δ-NbN(100) on a bcc W(100) substrate by r²SCAN+rVV10 -> work of separation 6.77 J m-2, smallest cross-interface atomic separation 2.09 Å, work function of NbN minus that of W -0.96 eV